crystal	space group	case	functional	remark	calculated VBM–CBM gap [eV]
rhombohedral ScZn$_{3}$AlO$_{6}$	R3m, no. 160	-	HSE06	-	3.90
tetragonal Sc$_{2}$RhPt	P4/mmm, no. 123	-	r²SCAN+rVV10	-	0.00
LiSrCuClF5	P1	-	HISS	-	3.23
Ta2NbMo5	C2/m	-	HSE06	-	0.00
tetragonal Al$_{2}$CO	P-4m2, no. 115	(001)-plane biaxial strain: +3%	revM11	-	7.69
orthorhombic Co$_{3}$Al$_{2}$Ge$_{2}$	Immm, no. 71	with the lattice vectors of Co$_{3}$Ga$_{2}$Ge$_{2}$	HSE06	-	0.00
tetragonal SrAl$_{2}$GaSi	I4mm, no. 107	-	HSE06	-	0.00
orthorhombic Mg$_{3}$RhGa$_{2}$	Immm, no. 71	+2% uniaxial deformation along [100]	HSE06	doubtful: it relaxed to a cell whose proportions differ from the given one's by over 8%	0.00